Calculated properties

| compound | space group | system | method | remark | result |
|---|---|---|---|---|---|
| Lu1 Na1 O6 Ti2 | Pmc2_1 | - | r2SCAN | - | theoretical density 5.96 g/cm³; energy relative to the most stable decomposition products -25 meV per atom; cohesive energy of the solid 6.51 eV per atom |
| (001) tetragonal WB surface | - | - | r2SCAN | - | E_vac − EF 4.56 eV |
| Ba2IrO6 | Fm-3m | - | r2SCAN | - | largest atomic magnetic moment 0.30 μ_B; saturation magnetization 0.07 T; absolute spin polarisation at the Fermi level 62 %; FM stabilisation energy against the most favourable competing order 7 meV per magnetic atom |
| Zr2CuSi2 | C2/m | (31-1) surface | r2SCAN | - | surface energy σ 1.93 J/m2 |
| (121) perovskite ErCrO3 surface | - | - | r2SCAN | - | energy of adsorption Ead of H bound to an anion -0.62 eV |
| Hg27 S26 Te1 | F-43m | - | HSEsol | - | E_f -0.26 eV per atom |
| C2 Ti2 Zr1 | R-3m | ion: Ni, by: interstitial, directions: 1 | r²SCAN (on a learned potential's structures, which DFT didn't relax again where its forces were small, with any size correction from that potential's own relaxations) | - | lowest energy barrier for long-range migration of interstitial Ni 1.84 eV |
| Cu2 Y2 Zn1 | Immm | - | r2SCAN | - | volume 19.5 Å³ per atom |
| YSi | Pnma | - | r2SCAN | - | volume 21.7 Å³ per atom |
| Al7 Cu8 Mn1 O16 | C2/m | - | r²SCAN, from the elastic constants | - | polycrystalline longitudinal sound velocity 7.48 km s⁻¹; shear-wave speed in the polycrystal 3.92 km s⁻¹; ΘD (elastic) 585 K |
| MnNi7 | Fm-3m | (111) surface | r2SCAN | - | E_ads(H) from r2SCAN -0.66 eV; E_ads(Cl) from r2SCAN -1.61 eV; E_ads(H) − E_ads(Cl) (r2SCAN) 0.95 eV |
| Hf5 Te4 | I4/m | - | r2SCAN | - | theoretical density 10.69 g/cm³; energy relative to the most stable decomposition products 27 meV per atom; cohesive energy of the solid 5.26 eV per atom; Fermi-level density of states 0.58 per eV per atom |
| (201) weberite-type La3TaO7 surface | - | - | r2SCAN | from the mean of two faces 0.3 eV apart | depth of the valence band maximum below the vacuum level in semilocal DFT 6.30 eV; depth of the conduction band minimum below the vacuum level in semilocal DFT 2.32 eV |
| Ag2 Ge1 K2 S4 | Fddd | - | r2SCAN | - | net magnetic moment μ 0.00 μ_B/atom |
| Al2 Ca3 Ge2 | Immm | - | r2SCAN | - | E_f -0.61 eV per atom |
| ZrAuAl2 | P4/mmm | - | r2SCAN | with spin-orbit coupling | energy relative to the most stable decomposition products 45 meV per atom |